DFT results

The (11-20) surface of TiTaCN in R3m (slab thickness = 4.6 Å) was studied in PBEsol, where its density of states within about 0.2 eV of the Fermi energy equals 0.473 states/eV per atom.
Within HSE06, the (110) surface of Ta-Rh-In compound Ta4Rh5In in P4/mmm (slab thickness = 8.1 Å) is found to have a density of states within about 0.2 eV of the Fermi energy of 0.618 states/eV per atom.
the palladium antimonide Pd3Sb2 in Ibam was studied in r²SCAN+rVV10, where its density of states within about 0.2 eV of the Fermi energy equals 0.386 states/eV per atom.
Within PBEsol, the (101) surface of VPt4 in I4/m (9.8 Å film) is found to have a density of states within about 0.2 eV of the Fermi energy of 1.137 states/eV per atom.
An atomically thin sheet of vanadium molybdenum selenide V2MoSe6 in C2/m (2L) was studied in r2SCAN (remark: doubtful), where its density of states within about 0.2 eV of the Fermi energy equals 0.294 states/eV per atom.
An atomically thin sheet of ZrMo2Se4Te2 in Cm (2L) was studied in LDA, where its density of states within about 0.2 eV of the Fermi energy equals 0.482 states/eV per atom.
The (10-11) surface of hcp Ag in P63/mmc (slab thickness = 10.9 Å) was studied in HSE06, where its density of states within about 0.2 eV of the Fermi energy equals 0.230 states/eV per atom.
Within HSE06, a (11-20) slab of Ba-La-Au compound BaLaAu4 (slab thickness of about 7 Å, indexed in the ordered cell, Au atoms nearest the surface replaced with Pt) (remark: doubtful) is found to have a density of states within about 0.2 eV of the Fermi energy of 0.275 states/eV per atom.